According to r2SCAN+rVV10, Ca3Mn6S2I16 (C2/m) (two solute atoms near each other) has a d_min(S–S) of 3.034 Å. According to r²SCAN, BaRh4SO7 (R-3m) (large pair separation) has a d_min(S–S) of 4.736 Å. According to HSE, Ba3Mn3Zn3Se8S (C2/m) (two solute atoms near each other) (remark: not the ground state) has a d_min(S–S) of 3.636 Å. According to HSE, MgZn3Sn2SO7 (P1) (large pair separation) has a d_min(S–S) of 5.231 Å.